Computed values

We ran G0W0 with spin-orbit coupling on HfTiO4 (P21212) and found that its theoretical electronic band gap is 4.53 eV. In experiments on HfTiO4 (orthorhombic, Pbcn), the optical gap is 3.42 eV (film, annealed, indirect allowed transition, XPS Hf:Ti 0.38:0.62, optical absorption).

When the (11-20) surface of CaNd5In3 (P-62m) is calculated with DFT (r2SCAN), the surface formation energy is 1.02 J/m².